Calculated properties

## Na3NpSb3Se8 (R-3m, #166)
r2SCAN+rVV10 results
formation energy: -0.89 eV atom⁻¹

## V3CrMn (Cmcm)
r²SCAN results
formation energy: -0.09 eV atom⁻¹

## La2PdPt3P4 (P-4m2)
r²SCAN results
formation energy: -1.15 eV atom⁻¹

## SnP3O9 (P-6c2)
r²SCAN results
formation energy: -2.08 eV atom⁻¹

## Cs3Be2Cl8 (R-3m, #166)
r2SCAN+rVV10 results
formation energy: -1.90 eV atom⁻¹

## BaYbZn2Sn2 (P-3m1, #164)
r²SCAN results
formation energy: -0.62 eV atom⁻¹

## La5Ge2Te (I4/mcm)
r²SCAN results
formation energy: -0.99 eV atom⁻¹

## TlTe2O6 (Fd-3m)
r²SCAN results
formation energy: -0.99 eV atom⁻¹